Simulation summary

crystal & symmetry & case & theory & result \\
\hline
Fe9Co2Ni & P4/mmm & - & r2SCAN & density of states within about 0.4 eV of the Fermi energy 0.467 states/eV per atom; near-EF spin polarization -43.66 %; G_Hill 100.3 GPa; Hill Young's modulus EH 255.2 GPa; single-crystal elastic constant C11 333.5 GPa; single-crystal elastic constant C12 86.48 GPa \\
MnNa2F6 & P-31m & ferromagnetic (11-20) planes stacked antiferromagnetically & r2SCANh & magnetization M 0.00 μB/atom \\